Simulation summary

a free-standing (101) film of 8 cation layers cut from polar orthorhombic (Pca21) Hf0.5Zr0.5O2, polar axis c, Hf and Zr in alternate planes, at -3% biaxial strain, with 1 × (OH⁻ added on the positive face and H⁺ added on the negative face) per 35 Å² cell by one-shot HSE06 on r2SCAN+rVV10 orbitals and geometries (remark: not checked against measurements; the bare film is only metastable) -> energy change from the bare film (per pair of charges put on the faces, taking up H2O, negative if favorable) -3.347 eV
unsupported w-ZnO(0001) film (P6_3mc, 6 cation layers), 2×2 lateral cell of 36 Å², positive face decorated with OH⁻ and negative face with H⁺, 3 per face per cell by LDA on r2SCAN+rVV10 geometries (remark: not checked against measurements; unsure, as the film's gap is nearly or fully closed in r2SCAN+rVV10; includes the effect of the field from its faces' net charge; the bare film is only metastable) -> energy change from the bare film (per pair of charges put on the faces, taking up H2O, negative if favorable) -1.370 eV
free-standing (101) slab of polar orthorhombic (Pca21) HfO2 with 8 cation layers, polar axis ∥ c, double-sided NH3 adsorption at 1 per 36 Å² per face by r2SCAN on r2SCAN+rVV10 geometries (remark: not checked against measurements; includes the effect of the field from its faces' net charge; the bare film is only metastable; it may have no barrier to the lower form; only metastable) -> energy change from the bare film (per NH3 taken up, negative if favorable) -1.756 eV
a free-standing (011) film of 8 cation layers cut from polar orthorhombic (Pca21) ZrO2, polar axis c, with 2 H2O taken up on each face per 38 Å² cell by LDA on r2SCAN+rVV10 geometries (remark: the same calculation in r2SCAN+rVV10 missed its lab check; includes the effect of the field from its faces' net charge; the bare film is only metastable; it may have no barrier to the lower form; only metastable) -> energy change from the bare film (per H2O taken up, negative if favorable) -1.868 eV